1. β-phase Si3N4 (0001) facet with areal densities [Si-H] = 6.0 nm⁻² and [NH] = 6.0 nm⁻², reaction Si-H* + SiMe3(NMe2) → Si-SiMe3* + HNMe2 (SiMe3(NMe2) = (dimethylamino)trimethylsilane), surface cell area 1.50 nm², p = 10 Pa: transition-state theory on rev-vdW-DF2//r2SCAN+rVV10 (remark: this method missed its lab check on sticking probabilities; with estimated vibrations) log10[k(250 °C)/s⁻¹] for the adsorbed precursor state reacting -13.4
2. bare W(110), reaction Hf(NMe2)4 → Hf(NMe2)3* + NMe2* (Hf(NMe2)4 = tetrakis(dimethylamido)hafnium) at a full inhibitor layer of ethanethiol (bound by EtSH → C2H5S* + ½ H2; 6.1 per nm²), 1.48 nm² cell, gas at 10 Pa: transition-state theory on rev-vdW-DF2//r2SCAN+rVV10 (remark: not checked against measurements; from a constrained structure, not a true saddle; the inhibitors move aside, over an unknown barrier; with estimated vibrations) log10[k(250 °C)/s⁻¹] for the adsorbed precursor state reacting -29.9
3. amorphous SiO2 with 4.1 OH per 100 Å² of surface, reaction O-[C6H15Si]* + HfCp(NMe2)3 → O-Hf(C5H5)(NMe2)2* + [C6H15Si]NMe2 (HfCp(NMe2)3 = (cyclopentadienyl)tris(dimethylamido)hafnium) at a full inhibitor layer of butyl(dimethylamino)dimethylsilane (bound by SiMe2(nBu)(NMe2) + H* → SiC6H15* + C2H7N; 2.1 per nm²), surface cell area 1.45 nm², p = 10 Pa: transition-state theory on HSE06-D3(BJ)//r2SCAN+rVV10 (remark: not checked against measurements; a higher saddle may lie on the way; from a constrained structure, not a true saddle; one patch of a glass that a learned potential made; the slab has a lower form; with estimated vibrations) log10[k(250 °C)/s⁻¹] for the adsorbed precursor state reacting -19.7
4. amorphous HfO2 with 6.7 OH per 100 Å² of surface, reaction O-H* + HfCp(NMe2)3 → O-Hf(C5H5)(NMe2)2* + HNMe2 (HfCp(NMe2)3 = (cyclopentadienyl)tris(dimethylamido)hafnium) at a full inhibitor layer of butanoic acid (bound by nPrCOOH + OH* → C4H7O2* + H2O; 5.0 per nm²), surface cell area 1.19 nm², p = 10 Pa: transition-state theory on optB88-vdW//r2SCAN+rVV10 (remark: not checked against measurements; from a constrained structure, not a true saddle; one patch of a glass that a learned potential made; with estimated vibrations) log10[k(250 °C)/s⁻¹] for the adsorbed precursor state reacting -78.3
5. clean Ru(0001) surface, reaction Ru(C6H6)(chd) → Ru(chd)* + C6H6* (Ru(C6H6)(chd) = (benzene)(1,3-cyclohexadiene)ruthenium) at a full inhibitor layer of butanethiol (bound by BuSH → C4H9S* + ½ H2; 5.7 per nm²), surface cell area 1.57 nm², p = 10 Pa: transition-state theory on rev-vdW-DF2//r2SCAN+rVV10 (remark: not checked against measurements; a surface atom is drawn up, over an unknown barrier; from a constrained structure, not a true saddle; the top may be a constrained point on the way into the layer; with estimated vibrations) log10[k(250 °C)/s⁻¹] for the adsorbed precursor state reacting -56.3
6. amorphous Al2O3 with 7.2 OH per 100 Å² of surface, reaction [C6H5N]H* + HfCl4 → [C6H5N]HfCl3* + HCl at a full inhibitor layer of aniline (bound by aniline + OH* → C6H6N* + H2O; 4.5 per nm²), less one molecule per cell,, surface cell area 1.11 nm², p = 10 Pa: transition-state theory on HSE06-D3(BJ)//r2SCAN+rVV10 (remark: not checked against measurements; one patch of a glass that a learned potential made; the slab has a lower form; with estimated vibrations) log10[k(250 °C)/s⁻¹] for the adsorbed precursor state reacting -4.0